Simulation summary

OFR2 gives Zr2PdAl (space group P4/mmm) a calculated band gap of 0.0 eV.

sX-LDA predicts that a 2D form of CaPb2Br6 (space group C2/m) (1 layer) has a calculated band gap of 3.7 eV.

HSE06 predicts that a (10-10) film of Y2RhGa3 (about 14 Å thick (on the ordered crystal's own axes), with In for the outermost Ga) has a calculated band gap of 0.0 eV.

HISS gives the (010) surface of In3Ga2P4Sb (space group Cm) (8.2 Å film) a calculated band gap of 2.1 eV.

HSE06 gives a (11-20)-oriented surface of KLi2AcBi2 (space group P-3m1) (7.3 Å film) a calculated band gap of 1.0 eV.

r2SCAN gives CdGeAsP (space group I2_12_12_1) a calculated band gap of 0.6 eV.

PBEsol gives Ge5Si4C (space group R3m) a calculated band gap of 0.0 eV.

r2SCAN gives FePd4Pt4 (space group C2/m) a calculated band gap of 0.0 eV.